Calculated properties

| Crystal | Symmetry | Theory | Lowest optical phonon at the zone centre (negative if imaginary) [cm⁻¹] |
|---|---|---|---|
| InBP₂ | No. 160 | PET-OMAD-S (machine-learned potential) | 101.8 |